Calculated properties

## AlNi₄Zr₅ in P4/m, no. 83, Nb replacing Zr (4-fold site), 1-in-15 replacement
r2SCAN results
substitution energy: 0.65 eV

## Ga₂SSi in I-42d, no. 122, (110) face, film thickness 9.8 Å
r2SCAN+D3(BJ)-ATM results
EA: 4.25 eV

## Sn6GeSi5 in Pm, neutral Sn vacancy (site 2 of 6), 24-atom cell, from the pure elements
optB88-vdW results
remark: doubtful: it includes the strain energy of another functional's geometry
ΔEf: 0.73 eV

## zinc tin trioxide (ZnSnO₃) in Pnma, no. 62
r2SCAN results
formation energy from the elements: -1.73 eV per atom

## BaCa₂In₂Mg₂ in R-3m, no. 166, (11-20) face, film thickness 10.2 Å
HSE06 results
average DOS within approximately ±0.2 eV of the Fermi level: 0.398 states/eV per atom

## S₄TeZn₅ in I-4, no. 82
r2SCAN+D3(BJ) results
hole effective mass mh* harmonically averaged over directions: 0.383 m₀

## HIOSr in Pnma, no. 62, (010) face, film thickness 4.2 Å
HSE12+SOC results
EA: 1.54 eV

## Cs₃H₃K₂NaP₃ in R3, no. 146
PBEsol results
remark: doubtful
mean clamped-ion dielectric constant: 4.737
directionally averaged long-wavelength refractive index: 2.176

## TiCo2Si, (110) film, about 8 Å thick
PBEsol results
cell length a: 4.018 Å
cell length b: 5.683 Å
mean NN distance: 2.374 Å
vertical height h between the lowest and highest atoms: 6.206 Å

## Al₃Pt₁₂W in P4/mmm, no. 123, Pb replacing Al (site 1 of 2), 1-in-6 replacement
PBEsol results
substitution energy: 2.86 eV

## Al₃Cu₈ in C2/m, no. 12, (100) face, film thickness 4.0 Å
HSE06 results
computed electronic band gap: 0.00 eV

## Bi3Te4 in R-3m, sheet, 1 layer
rVV10 results
average DOS within approximately ±0.2 eV of the Fermi level: 0.476 states/eV per atom

## Pd3AuSb8 in R-3, In substituting for Sb (next to 1 Au, 2 Pd and 1 Sb), 1 in 16
r2SCAN results
cell length a: 9.288 Å
lattice parameter c: 11.42 Å
mean distance between the dopant and its 4 nearest neighbours: 2.784 Å
ΔV_atom/V_atom: 0.124 %

## Ca₄GaP in P4/mmm, no. 123, Al replacing Ga, with 25% aluminum
r2SCAN results
cell length a: 5.059 Å
lattice parameter c: 7.052 Å
mean distance between the dopant and its 8 nearest neighbours: 3.120 Å
ΔV_atom/V_atom: 1.044 %

## Ti3RhZn2 in P4mm, neutral C interstitial, 24-atom cell, from the pure elements
r2SCAN+SOC results
remark: doubtful: it includes the strain energy of another functional's geometry
ΔEf: -0.25 eV

## RbLiCl2 in Cmcm, (100) surface, 4.1 Å film
HSE06 results
IP: 7.53 eV

## Ba2AuO2Br in R-3m, (11-20) surface, 8.6 Å film
PBEsol results
IP: 3.53 eV

## AlBa₂In₄Mg₃ in P-4m2, no. 115, Pb replacing In (site 3 of 3), 1-in-16 replacement
LDA results
remark: doubtful: it includes the strain energy of another functional's geometry
substitution energy: -0.16 eV

## ZrNi6Si4 in P-6m2
HSE06 results
formation energy from the elements: -0.71 eV per atom

## AgLa₂Si₃ in Fmmm, no. 69, Lu replacing La (next to 4 Ag and 8 Si), 1-in-8 replacement
optB88-vdW results
average DOS within approximately ±0.4 eV of the Fermi level: 0.377 states/eV per atom

## PdZn5 in Amm2, (010) surface, 8.4 Å film
HSE06 results
computed electronic band gap: 0.00 eV

## MgNi₂Sc₃ in P4/mmm, no. 123, (110) face, film thickness 4.4 Å
r2SCAN results
surface formation energy: 1.19 J m-2

## Ga7AlN5As3 in P1
HSE06 results
average DOS within approximately ±0.4 eV of the Fermi level: 0.054 states/eV per atom

## AuCa₂Ga in Amm2, no. 38, (010) face, film thickness 4.1 Å
HISS results
remark: doubtful
average DOS within approximately ±0.2 eV of the Fermi level: 0.455 states/eV per atom